DFT results

With mBJ, we obtain for MgZnGe2O4 in Pm (Pm order with 50% unlike pairs) a theoretical VBM–CBM gap of 3.10 eV.
With r2SCAN, we obtain for Sc2In3AlN6 in Pm, no. 6 (under uniaxial strain of +2% in the [100] direction, other dimensions fixed) (remark: doubtful) a reciprocal of the direction-averaged inverse hole effective mass of 0.777 m_e.
With LDA, we obtain for Pt4Au3 in R3m, no. 160 (ε_[0001] = +3%, uniaxial) an atomic volume of 15.7 Å^3/atom.
Calculations on titanium orthosilicate in F-43m, no. 216 with PBEsol yield an electron band mass of 3.57 m_e.
Calculations on a sheet of niobium(IV) selenide with PBEsol yield a softest optical mode frequency at q = 0 (negative if unstable) of 129.7 1/cm.
Calculations on CoNi2Cu2 in I4/mmm with MACE-MPA-0 (machine-learned potential) yield an elastic tensor component C44 of 109.4 GPa, a ν_VRH of 0.306, a polycrystalline longitudinal sound velocity of 5.502 km s⁻¹, a transverse acoustic velocity vT in polycrystalline form of 2.906 km s⁻¹ and a Debye temperature from elastic wave velocities of 430.0 K.
Calculations on MgZn3O4 in P3m1 (+2.4% biaxial strain in the (11-20) plane) with optB88-vdW yield an atomic volume of 12.5 Å^3/atom.
Calculations on Cd3CuO4 in C2/m with PBE yield an atomic volume of 12.7 Å^3/atom.